Computed values

Within r2SCAN+rVV10, a B atom (in B2H6; bonded to 3 H, and to O of the surface) of reacted B2H6 (rearranged) on fluorinated monoclinic HfO2(001), with 7.6 bridging F per nm² (coverage 0.95 per nm²) (remark: one of several forms of this termination; the surface is metastable, as it has a lower form; other products may be lower) is found to have a shortest B-H bond distance of 1.20 Å, a maximum B–H bond length of 1.36 Å, an interatomic distance of the B-O bond (adsorbate to substrate) of 1.48 Å and a height along the surface normal, measured from the adsorbate-free slab's topmost heavy atom of 1.3 Å.

A B atom (in B2H5; bonded to 4 H and B) of the adsorbed product of the step B2H6 → H* + B2H5* (B2H6 dissociates at its B-H bond) on adsorbate-free Co(0001) (at a coverage of 1.19/nm²) was studied in r2SCAN+rVV10 (remark: the product may have lower forms), where its shortest B-H bond distance equals 1.19 Å, its maximum B–H bond length equals 1.32 Å, its d_B-B equals 1.77 Å and its height along the surface normal, measured from the adsorbate-free slab's topmost heavy atom equals 3.3 Å.